First-principles data

betaII-trilithium vanadate by r2SCAN+U+rVV10 -> net spin moment 0.00 Bohr magnetons per atom
YPbO₂ [R-3m] by r2SCAN -> net spin moment 0.00 Bohr magnetons per atom
Nb₁₂Sb₇Te₂₁ [R3m] by r2SCAN -> net spin moment 0.00 Bohr magnetons per atom
Pb2ZnSi2O7 [P42/mnm] by r2SCAN -> net spin moment 0.00 Bohr magnetons per atom
HfTl [Cmcm] by PBEsol -> net spin moment 0.00 Bohr magnetons per atom
Al₁₄AuPt₃Ti₂ [I4mm] by r2SCAN -> net spin moment 0.00 Bohr magnetons per atom
Ir₇LaCs₈O₂₄ [R-3m] by r2SCAN -> net spin moment 0.00 Bohr magnetons per atom
HgBeGe₂As₄ [I-4] by r2SCAN+rVV10 -> net spin moment 0.00 Bohr magnetons per atom
W₆Ta₈InSi₁₄N₃₅ [P-6] by PBEsol -> net spin moment 0.00 Bohr magnetons per atom
InCuSiSe₄ [I-4] by r2SCAN+rVV10 -> net spin moment 0.00 Bohr magnetons per atom
lanthanum(III) oxide (La₂O₃) [R-3c] by r2SCAN+rVV10 -> net spin moment 0.00 Bohr magnetons per atom
Tl2Ag2HfTe4 [P42/mcm] by r2SCAN+rVV10 -> net spin moment 0.00 Bohr magnetons per atom
MgAc₂SiN₄ [P3₁21] by r2SCAN -> net spin moment 0.00 Bohr magnetons per atom
Mn₅CrN₂ [Cmmm] by r2SCAN -> net spin moment 0.88 Bohr magnetons per atom
Fe₅O₈ [C2/m] by r2SCAN+U -> net spin moment 0.31 Bohr magnetons per atom
SmLa₂O₃I₃ [Cmme] by r2SCAN (remark: 4f moments left out) -> net spin moment 0.00 Bohr magnetons per atom